[LDA] omega-titanium, (11-20) slab, d_slab = 4.6 Å (remark: doubtful: it includes the strain energy of another functional's geometry): surface energy γ = 2.16 J/m² [experimental value: Ti (P63/mmc): mean surface energy = 1.7 J/m²]
[PBEsol] LiAgF2 (space group Pmn21), (100) surface, 9.4 Å film (remark: doubtful: it includes the strain energy of another functional's geometry): surface energy γ = 0.44 J/m²
[rSCAN] PtGe2 (space group Pnnm), (010) surface, 9.4 Å film (remark: doubtful: it includes the strain energy of another functional's geometry): surface energy γ = 1.17 J/m²
[PBEsol] trigonal AlAs3GaIn (space group P3m1), (11-20) slab, d_slab = 8.2 Å: surface energy γ = 0.63 J/m²